Calculated properties

When interstitial tungsten (Wᵢ) in trigonal Te (space group P3₁21) is calculated with HSE06 hybrid DFT (remark: a lower state may be missing; a further charge may be stable; this method missed its lab check), the lowest stable net charge is 0.00 e.
We ran DD-RSH-CAM on interstitial tungsten (Wᵢ) in B-Nb₂O₅ (space group C2/c) (remark: a lower state may be missing; a further charge may be stable; this method missed its lab check) and found that its lowest stable net charge is 0.00 e.
When iridium incorporated on the boron sublattice (Ir(B)) in cubic BAs is calculated with r²SCAN with HSE06 band edges, the lowest stable net charge is -1 e.